DFT results

When tetragonal CaAcMo₂O₈ (I4̄) is calculated with r2SCAN+U, the saturation magnetisation μ_0M_s is 0.069 T.
When monoclinic KCuPuBr₅ (C2/c) is calculated with r2SCAN+U, the saturation magnetisation μ_0M_s is 0.21 T.
We ran r2SCAN+U on tetragonal Ba₃Cu₃Sc₄O₁₂ (I4/mcm) and found that its saturation magnetisation μ_0M_s is 0.12 T.
When Pu2BrCl5 (Pm) is calculated with r2SCAN+U, the saturation magnetisation μ_0M_s is 0.55 T.
We ran r2SCAN+U on monoclinic Ca₂WMoO₆ (C2/m) and found that its saturation magnetisation μ_0M_s is 0.19 T.
We ran r2SCAN on rhombohedral Ti₂MnFe₃ (R3̄m) and found that its saturation magnetisation μ_0M_s is 0.99 T and its electron spin polarisation at ε_F is -1 %.
We ran r2SCAN on MoMnNi14 (P4/mmm) and found that its saturation magnetisation μ_0M_s is 0.76 T and its electron spin polarisation at ε_F is -66 %.
When rhombohedral NaLi₂NpCl₆ (R3) is calculated with r2SCAN, the saturation magnetisation μ_0M_s is 0.20 T.